Simulation summary

Compound, System, Functional, Remark, Result
hydrogen-covered silicon (001)-2×1 surface with its in-plane lattice parameter changed by +3.0%, "neutral Sb atom on Si's site, 2.51 nm² slab cell", HSE06-D3(BJ)//r²SCAN+rVV10, r2SCAN+rVV10 missed its lab check; its electronic state is in doubt, "segregation energy from the ninth to the sixth atomic layer, negative if favourable -0.03 eV; segregation energy from the ninth atomic layer to the top atomic layer, with that site's H gone to the gas as ½ H2 (negative if favourable) -0.80 eV"
gas-phase ion-pair formation e⁻ + Ir(EtCp)(C2H4) → Ir(EtCp)⁻ + C2H4⁺ + e⁻, -, B2GP-PLYP-D3(BJ)//ωB97X-D3(BJ), not checked against measurements, reaction threshold energy from thermochemistry at 0 K 12.40 eV
an O vacancy in a stack of orthorhombic Hf0.5Zr0.5O2 between TiN(111) electrodes with 5.6 more O per nm², "1.3 Å from the electrode's outer plane at interface 2, at a site bonded to 3 Ti + 1 Zr, 6.3×10¹³ per cm²", HSE06, one site in one model; run without spin; not checked against measurements, "E_f(EF,electrode) relative to molecular O2 5.44 eV; energy cost of moving oxygen from this site to an interstitial site deep in the electrode (negative when favourable) 6.52 eV; ΔE(O at this site + existing V_N in electrode → O on the N site), negative if downhill 0.99 eV; relocation energy of oxygen from this site to the nearest interface (negative if favorable) 1.59 eV"
amorphous In-Ga-Zn oxide (In:Ga:Zn = 5:1:3), "O atom (bonded to 3 In and 1 Zn at 1.92 to 2.30 Å), defect-free, quenched sample 2", LAK on r²SCAN geometries, such values missed their lab check; a learned potential made the glass, C_Q (e²qQ/h) of ¹⁷O 2.82 MHz